Simulation summary

We ran DFT-r2SCAN on Co4Ir3 (Immm, #71) and found that its calculated band gap with SOC is 0.00 eV.